Calculated properties

alpha-quartz O2Si, Ga_Si defect, charge +1, spin 1, about C1 symmetry, nucleus: O with 1 Si at 1.69 Å and 1 Ga at 1.93 Å, with the most spin, mean of 2 alike; HSE06 (remark: HSE06, which gave the structure, may spread the hole too far); isotropic ¹⁷O hyperfine coupling a -24.2 MHz; axial ¹⁷O hyperfine coupling b (A∥ = a + 2b) -60.6 MHz; quadrupole coupling eQVzz/h of ¹⁷O -12.5 MHz; field-gradient asymmetry η 0.65; net spin on the atom (in its Voronoi cell) 0.798 electrons; net s spin on the atom (in its PAW sphere) 0.012 electrons
m-HfO2, H_i defect, charge 0, spin 1/2, about C1 symmetry, nucleus: O with 4 Hf at 2.12 to 2.25 Å and 1 H at 2.20 Å, 2.2 Å from the atom with the most spin; PBEsol on HSE06 geometries (remark: this charge is never the stable one); isotropic ¹⁷O hyperfine coupling a -27.2 MHz; axial ¹⁷O hyperfine coupling b (A∥ = a + 2b) -8.24 MHz; quadrupole coupling eQVzz/h of ¹⁷O -0.66 MHz; net spin on the atom (in its Voronoi cell) 0.052 electrons